## ordered Hf₀.₅Zr₀.₅VW in #51
DFT-LDA results
density of electronic states g(E) within roughly 0.4 eV on either side of the Fermi level: 0.994 states/eV per atom

## ordered Zr₀.₂₅Ti₀.₇₅Se₂ in #115, -2% isotropic strain within the (100) plane
GGA-PBEsol results
density of electronic states g(E) within roughly 0.4 eV on either side of the Fermi level: 0.443 states/eV per atom
strain energy Es: 8.407 meV atom⁻¹
half-trace of the in-plane stress tensor (compression negative): -2.968 GPa

## W3Mo5N8 in P-3m1, -3% biaxial strain in the (0001) plane
r²SCAN results
density of electronic states g(E) within roughly 0.4 eV on either side of the Fermi level: 0.346 states/eV per atom
half-trace of the in-plane stress tensor (compression negative): -26.72 GPa

## Nb2Co2CuAg in Pmma, +4.5% shear strain between [100] and [010]
GGA-PBEsol results
density of electronic states g(E) within roughly 0.4 eV on either side of the Fermi level: 1.298 states/eV per atom
spin polarization near EF: -2.55 %
largest single-site spin moment (m_max): 0.451 Bohr magnetons
strain energy Es: 6.752 meV atom⁻¹
shear stress τ: 3.513 GPa

## Sr₂PdAu₃Ge₄ in #72, Ibam-type order, 25% pairs of dissimilar atoms
optB88-vdW results
density of electronic states g(E) within roughly 0.4 eV on either side of the Fermi level: 0.399 states/eV per atom

## titanium(IV) telluride, atomically thin sheet
RPBE results
density of electronic states g(E) within roughly 0.4 eV on either side of the Fermi level: 0.489 states/eV per atom

## RbNb₄O₅F in #123, cell parameters taken from KNb₄O₅F
GGA-PBEsol results
density of electronic states g(E) within roughly 0.4 eV on either side of the Fermi level: 0.236 states/eV per atom

## RuMo3Si8 in Cmmm, +1% uniaxial strain along [010]
GGA-PBEsol results
density of electronic states g(E) within roughly 0.4 eV on either side of the Fermi level: 0.349 states/eV per atom
strain energy Es: 1.680 meV atom⁻¹
uniaxial stress (tension positive): 3.633 GPa

## ordered Ni₂Ge₀.₇₅Si₀.₂₅ in #25
GGA-PBEsol results
density of electronic states g(E) within roughly 0.4 eV on either side of the Fermi level: 0.550 states/eV per atom

## ordered W₀.₇₅Mo₀.₂₅Se₀.₇₅Te₁.₂₅ in #6
DFT-LDA results
density of electronic states g(E) within roughly 0.4 eV on either side of the Fermi level: 0.293 states/eV per atom

## W₂TiMoSe₈ in #25, under biaxial strain of +2% in the (010) plane, other dimensions fixed
r2SCAN+D3(BJ) results
density of electronic states g(E) within roughly 0.4 eV on either side of the Fermi level: 0.250 states/eV per atom
strain energy Es: 10.64 meV atom⁻¹
half-trace of the in-plane stress tensor (compression negative): 4.112 GPa

## ordered Hf₀.₂Ti₀.₈Se₂ in #164, -1.2% isotropic strain within the (0001) plane
optB88-vdW results
density of electronic states g(E) within roughly 0.4 eV on either side of the Fermi level: 0.274 states/eV per atom
strain energy Es: 2.842 meV atom⁻¹
half-trace of the in-plane stress tensor (compression negative): -1.666 GPa

## WVSe₄ in #14, NSP calculation
r2SCAN+rVV10 results
density of electronic states g(E) within roughly 0.4 eV on either side of the Fermi level: 0.691 states/eV per atom

## Co₃NiSb₃As₅ in #6
GGA-PBEsol results
density of electronic states g(E) within roughly 0.4 eV on either side of the Fermi level: 0.404 states/eV per atom

## Mo9PtTiCu in P4mm, on the lattice of Mo9PtNiCu
GGA-PBEsol results
density of electronic states g(E) within roughly 0.4 eV on either side of the Fermi level: 0.882 states/eV per atom

## Sc₃HfRu₈ in #160
r²SCAN results
density of electronic states g(E) within roughly 0.4 eV on either side of the Fermi level: 0.964 states/eV per atom

## LaIr₃ in #166, +1.6% isotropic strain within the (0001) plane
r2SCAN+rVV10 results
remark: doubtful: the average over energy may be far from the value at the Fermi level itself, and can even change the other way
density of electronic states g(E) within roughly 0.4 eV on either side of the Fermi level: 0.807 states/eV per atom

## Te₂SeO₉ in #164, under an applied pressure of 8 GPa
SCAN results
remark: doubtful
density of electronic states g(E) within roughly 0.4 eV on either side of the Fermi level: 0.254 states/eV per atom

## NbVN2 in P-6
revPBE results
density of electronic states g(E) within roughly 0.4 eV on either side of the Fermi level: 0.171 states/eV per atom

## CrFe₄B₂Si in #140
GGA-PBE results
density of electronic states g(E) within roughly 0.4 eV on either side of the Fermi level: 0.920 states/eV per atom
spin polarization near EF: -16.47 %
largest single-site spin moment (m_max): 1.380 Bohr magnetons

## MoSi₂C₃ in #156, under biaxial strain of +1.5% in the (0001) plane, other dimensions fixed
WC results
density of electronic states g(E) within roughly 0.4 eV on either side of the Fermi level: 0.350 states/eV per atom
strain energy Es: 8.047 meV atom⁻¹
half-trace of the in-plane stress tensor (compression negative): 7.404 GPa

## NbRu₂IrO₈ in #44
GGA-PBEsol results
density of electronic states g(E) within roughly 0.4 eV on either side of the Fermi level: 0.480 states/eV per atom

## ordered TiCoGe₀.₅Si₀.₅ in #174, uniaxial strain ∥ [0001]: -1.5%
r²SCAN results
density of electronic states g(E) within roughly 0.4 eV on either side of the Fermi level: 0.704 states/eV per atom
strain energy Es: 2.153 meV atom⁻¹
uniaxial stress (tension positive): -3.164 GPa

## MgCr₄Se₈ in #160, cell parameters taken from MgCr₄S₈
GGA-PBE results
density of electronic states g(E) within roughly 0.4 eV on either side of the Fermi level: 0.346 states/eV per atom
spin polarization near EF: 68.95 %
largest single-site spin moment (m_max): 2.666 Bohr magnetons